First-principles data

Formula; Symmetry; Case; Theory; Remark; Result
B2AsP; R3m, No. 160; -; r²SCAN+rVV10; -; formation energy -0.28 eV per atom
LiRh3Ga2; P-3m1; compare: mixture; RPBE against the same mixture relaxed again; -; energy in RPBE above the mixture of its competing phases -21 meV per atom
TiPd12; Im-3, No. 204; (110) slab; RPBE; on the first side of (110), C next to Pd, O to Pd and Ti; "barrier to splitting gaseous CO2 in RPBE 0.82 eV; transition-state energy for splitting CO2 in RPBE 0.82 eV; energy of CO2's fragments side by side in RPBE -0.11 eV"
WN2; P6422; O on N's site; a hydrogen-like model (on r²SCAN's band mass); a hydrogen-like estimate; "defect's deepest level by HSE06, from the nearer band edge 0.01 eV; O's donor level below the conduction-band bottom, by HSE06 0.01 eV"
CuHg2BS4; I-4; (102) surface; r²SCAN; -; surface energy 0.29 J/m²
Cu3TiTe4; P-43m, No. 215; -; r²SCAN+rVV10; -; volume 25.1 Å³ per atom
RbKCu2Te2; P2/m, No. 10; -; r²SCAN; -; "density 4.47 g/cm³; energy above competing phases 10 meV/atom; cohesive energy 3.02 eV/atom"
YZrRe4; P6_3mc, No. 186; -; r²SCAN; -; formation energy -0.31 eV per atom
H3P5O9; P-1, No. 2; -; r²SCAN+rVV10; -; "hole self-trapping energy 0.55 eV; depth of the self-trapped hole's level 1.55 eV"
Zn4PoSe3; I-42m, No. 121; -; r²SCAN; -; formation energy -0.69 eV per atom
Li2CuAsS4; I-4, No. 82; -; r²SCAN; -; formation energy -0.73 eV per atom
HgInGaSe2S2; C2, No. 5; (110) slab; r²SCAN; -; surface energy 0.39 J/m²
CsCr6Ge5Te18; P-3m1, No. 164; -; r²SCAN+rVV10; -; formation energy -0.31 eV per atom
BaCa4Si2N6; C2/c; -; r²SCAN; -; "density 3.69 g/cm³; energy above competing phases 37 meV/atom; cohesive energy 5.00 eV/atom"
Yb3Cd2As2Se2; R-3m, No. 166; -; r²SCAN; -; "shear modulus 36 GPa; Young's modulus 89 GPa"
LiInTe; P4/nmm, No. 129; -; r²SCAN+rVV10; -; formation energy -0.60 eV per atom
ScTiN; P4/nmm, No. 129; (110) slab, slab: large; RPBE; -; "adsorption energy of H by RPBE -0.80 eV; adsorption energy of S by RPBE -3.36 eV; adsorption energy of H less that of S by RPBE 2.56 eV"
Rb2Mg2BrCl5; P4/mmm, No. 123; -; evGW0 from r²SCAN; -; least direct gap by evGW0 7.70 eV
CsAg2VSe3S; Ama2; elements: metals; r²SCAN; -; energy of the cheapest swap of two unlike atoms 1.39 eV
NaSr6Ni8Ir2Zn3Si2; P-3m1; -; r²SCAN+rVV10; -; volume 21.9 Å³ per atom
K5Na13Ba9O18; P31m, No. 157; -; r²SCAN+rVV10; -; formation energy -1.91 eV per atom
PtTlPb; P4/mbm, No. 127; -; r²SCAN+rVV10; -; formation energy -0.13 eV per atom
Ti7In2Ga2B8; Pmn2_1, No. 31; substrate: SiC(0001); r²SCAN; -; "strain at the best simple match to 4H-SiC(0001) 1.1 %; smallest cell that fits 4H-SiC(0001) within 2% 16 Å²"
La2RhZn; P2_1/m, No. 11; -; r²SCAN; -; magnetic moment 0.00 μB per atom